Compound & Theory & Distance to the nearest Mo atom (at its lowest site) [Å] & Height above the clean surface's outermost atom (at its lowest site) [Å] & Bader charge (at its lowest site) [e] & Magnitude of its Hirshfeld spin moment (at its lowest site) [μB] \\
\hline
aluminum adatom on molybdenum (100) & DFT-PBEsol & 2.65 & 1.37 & 0.49 & 0.00 \\